DFT results

non-crystalline InGaZnO$_4$, O atom (bonded to 1 In, 1 Ga and 1 Zn; 3.05 Å from the defect) at interstitial H (charge +1; as a hydroxyl; nearest metals Ga at 2.3 Å, Zn at 2.4 Å, Zn at 2.6 Å, In at 2.8 Å and In at 2.8 Å) by HSE06 on r2SCAN geometries (remark: such values missed their lab check; a learned potential made the glass; includes a lasting rearrangement of the glass) → ¹⁷O quadrupole coupling C_Q (eQV_zz/h) 6.12 MHz
non-crystalline In$_2$O$_3$, O atom (bonded to 4 In at 2.15 to 2.24 Å) (the higher in coupling of 2 such), quenched structure 3, no defects by HSE06 on r2SCAN geometries (remark: such values missed their lab check; a learned potential made the glass) → ¹⁷O quadrupole coupling C_Q (eQV_zz/h) -2.15 MHz
amorphous In-Zn-O with In:Zn = 2:1, O atom (bonded to 4 In; 3.50 Å from the defect) at an O vacancy (charge +2; the missing O was bonded to 4 In; nearest metals In at 2.0 Å, In at 2.1 Å, In at 2.3 Å, In at 2.6 Å and In at 3.4 Å) by HSE06 on r2SCAN geometries (remark: such values missed their lab check; a learned potential made the glass) → ¹⁷O quadrupole coupling C_Q (eQV_zz/h) 1.30 MHz